Computed values

## AlInGa6N8 (Cm)
PET-MAD-S 1.6+D3(BJ) (machine-learned potential) results
alloy formation enthalpy from the Cm parent compounds InGa3N4 and AlGa3N4: 4.984 meV per atom